Calculations on tetragonal WSiO4 in No. 119 with WC (remark: doubtful: it includes the strain energy of another functional's geometry) yield an energy of mixing from WO2 and SiO2 in the I41/amd structure of 225.2 meV/atom.